First-principles data

amorphous oxide with a metal composition of In:Ga:Zn = 1:3:6, O atom (bonded to 4 Zn; 2.97 Å from the defect) at an O vacancy holding one H (charge +1; as H on metal; the missing O was bonded to 1 Ga and 2 Zn; nearest metals Zn at 1.8 Å, Ga at 1.8 Å, Ga at 2.8 Å, Zn at 2.9 Å and Zn at 3.4 Å) by LAK on r2SCAN geometries (remark: such values missed their lab check; a learned potential made the glass; the sign means little, as η is near 1) => ¹⁷O C_Q 1.08 MHz
one adsorbed Al atom at an A-type step (square microfacet) of Al(111) with an alternating Al–Sb step edge by RPBE (remark: the same calculation in r2SCAN+rVV10 missed its lab check on barriers; the adatom is metastable, as it's lower once it enters or rearranges the surface; the added element's arrangement is assumed) => terrace hopping barrier, upper terrace 0.056 eV, Ed for hopping along the lower side of the step edge 0.204 eV, hopping barrier for interlayer transport down the step, measured from the upper-edge site 0.393 eV, Ehrlich–Schwöbel barrier via hopping (saddle-point energy at the step minus that on the terrace) 0.508 eV, descent saddle-point energy for the exchange mechanism, relative to the upper-edge adsorption site 0.015 eV, ES barrier for descent by exchange, E_saddle(step) − E_saddle(terrace) 0.130 eV
reaction Sc(CH3)Cp2* → ScCp2* + CH3* on Al/Sc-terminated Al3Sc(111) by harmonic transition-state theory on rev-vdW-DF2 (remark: this method missed its lab check on barriers; an adsorbate's ring lies on the surface, and has nearly left its metal) => decadic logarithm of the forward rate coefficient in s⁻¹ at 200 °C 10.9, decadic logarithm of the forward rate coefficient in s⁻¹ at 300 °C 11.3, decadic logarithm of the forward rate coefficient in s⁻¹ at 400 °C 11.7
perovskite SrTiO3 with 2 Sr replaced by Pb in a supercell of 8 formula units, one quasi-random atomic arrangement, vanishing stress tensor, symmetry Pm, pseudo-cubic axes a, b, c from shortest to longest by r2SCAN+rVV10 (remark: not checked against measurements; the cell is polar, so this may be a frozen ferroelectric's response; omits the quantum motion that keeps real SrTiO3 non-polar; includes local shifts around the defects) => polarization P from ionic displacements and formal charges 20.1 μC cm⁻²
am-Al2O3 with a surface OH concentration of 7.2 per nm², N atom (in C11H24N3Zr; bonded to 2 C and Zr; accepting an H bond from O; one of 2 alike) of reacted ZrCp(NMe2)3 (turned into C11H24N3Zr (with H from the slab, on O)), at a coverage of 0.45/nm² by r2SCAN+rVV10 (remark: one small patch, and a learned potential made the glass; the surface is metastable, as it has a lower form; other products may be lower) => d_N-C 1.46 angstrom, d_N-Zr 2.14 angstrom, d(H···A) of the H-bond accepted from O 2.04 angstrom, z − z(top heavy atom of the adsorbate-free surface) 1.0 angstrom
W(110), with half a layer of O in threefold hollows (2×1), Cl atom (bonded to 3 W of the surface) of the adsorbed product of the step MoO2Cl2 → MoO2Cl* + Cl*, coverage 0.88 per nm² by r2SCAN+rVV10 (remark: the product may have lower forms) => d_min(Cl_ads–W_surf) 2.49 angstrom, Cl-W bond length to surface (max) 2.63 angstrom, z − z(top heavy atom of the adsorbate-free surface) 0.8 angstrom
bare Ni(111), reaction N2H4 → NH2* + NH2* (dissociative adsorption), 0.83 nm² cell by transition-state theory on r2SCAN+rVV10 (remark: this method missed its lab check on barriers) => log10 of the surface reaction rate constant in s⁻¹, starting from the adsorbed state, at 100 °C 6.0, log10 of the surface reaction rate constant in s⁻¹, starting from the adsorbed state, at 200 °C 7.5, log10 of the surface reaction rate constant in s⁻¹, starting from the adsorbed state, at 300 °C 8.5, log10 of the surface reaction rate constant in s⁻¹, starting from the adsorbed state, at 400 °C 9.2
uncovered (111) face of iridium, band of the bend of IrH bonded to 9 Ir (the higher in wavenumber of 2 such; one mode per cell) at the reacting site before the step Br* + H* → HBr (earlier: HBr dissociates at a bond to H), 1.0 nm² supercell by PBEsol (remark: such values missed their lab check in r2SCAN+rVV10) => harmonic wavenumber 423 1/cm